germanium diffusion along the Σ5 (310)[001] symmetric tilt grain boundary in fcc copper; PBEsol (remark: the same calculation in r2SCAN missed its lab check); vacancy-mediated migration barrier of substitutional Ge on Cu sites along [001], as an Ge–vacancy pair: 0.68 eV; vacancy-mediated migration barrier of substitutional Ge on Cu sites along [13̄0], as an Ge–vacancy pair: 0.87 eV; Ge interstitial(cy) migration barrier along [001]: 0.48 eV; Ge interstitial(cy) migration barrier along [13̄0]: 0.89 eV